perturbation theory (r2SCAN) predicts that TiPdPb in F-43m (temperature: 600, bands: hse06, carriers: electrons, doping: 19) has an ε_inf specified in the AMSET settings of 24.9.
r2SCAN+rVV10 gives orthorhombic SrHfSnS₄ in Pnma a volume of 23 Å^3/atom.
r2SCAN+rVV10 gives orthorhombic Ag₃SnGe₃SiP₆ (010) in Fmm2 a specific surface energy of 1.1 J m⁻².
r2SCAN meta-GGA gives cubic caesium auride (210) in Fm3̄m a specific surface energy of 0.2 J m⁻².
r2SCAN meta-GGA gives triclinic YCrMoO₆ in P1 a ΔE_f of -2.7 eV/atom.
r2SCAN meta-GGA predicts that triclinic K₃Li₂AlGe₂S₈ in P1 has a mass density of 2.19 g/cm³, a signed distance to the hull of all other phases (positive above) of 35 meV per atom and an atomisation energy per atom of 3.70 eV/atom.
r2SCAN meta-GGA gives delafossite copper aluminum dioxide in R3̄m a mass density of 5.12 g/cm³ and a signed distance to the hull of all other phases (positive above) of -25 meV per atom. Measurements on it find a density of 5.104 g/cm³ (rhombohedral, X-ray).
BSE on r2SCAN gives orthorhombic nitrosyl fluoride in Pnma a N K-edge linear dichroism of 25.55 Mb and a BSE depth of the lowest-energy N K-edge XAS peak below the CBM of 6.9 eV.
r2SCAN+rVV10 gives rhombohedral B₃AsSe₂ in R3m a compression modulus of 59 GPa.
r2SCAN+U predicts that rhombohedral NaLiAg₆Ni₂Pd₂O₁₂ in R3 has a shear modulus G of 38 GPa and a Young modulus of 104 GPa.
r2SCAN+rVV10 predicts that Ta4N5 in I4/m has a calculated VBM–CBM gap of 0.0 eV.
HSE06 with spin-orbit coupling where it matters, at 300 K predicts that Be2(NH3)B2N2F4 in P1 (carriers: holes) has a hole density-of-states effective mass (HSE06) of 2.60 m_0.
HSE06 with spin-orbit coupling gives orthorhombic KMg₂BiSe in Cmcm an n-region electron density-of-states mass m_de of 0.23 m_0 and a calculated minimum direct gap minus fundamental gap of 0.04 eV.
r2SCANh predicts that tetragonal LaYTi₂O₅S₂ in I4mm has a calculated VBM–CBM gap of 1.8 eV.
r2SCAN meta-GGA predicts that BaLa2O4 in Fd-3m has a volume of 21 Å^3/atom.
r2SCAN meta-GGA predicts that orthorhombic GdFeNi₂Cu₂ in Cmmm has a site magnetic moment (max.) of 7.14 μB, a net magnetization of 0.54 T, an unsigned degree of spin polarisation at E_F of 53 % and a magnetic energy difference ΔE = E_other − E_FM (lowest-energy other order) of -65 meV per magnetic atom.